| Formula | Space group | Case | Method | Harmonic mean of the directional hole effective masses [m_e] |
|---|---|---|---|---|
| ordered AlSe₀.₂₅S₀.₇₅ | P1 | at the lattice parameters of Ga₄SeS₃ | r2SCAN+D3(BJ) | 0.531 |